Calculated properties

Formula & Symmetry & Functional & V/N [Å³/atom] \\
\hline
Zn2SnHfO6 & R3 & MACE-MPA-0 (machine-learned potential) & 11.9 \\